Calculated properties

CoSi2 (Fm-3m), randomly placed In atoms on Si sites, 2.9 per 100 lattice sites, or 4% of the Si sites / PBEsol / density of states at the Fermi level: 0.37 states/(eV atom)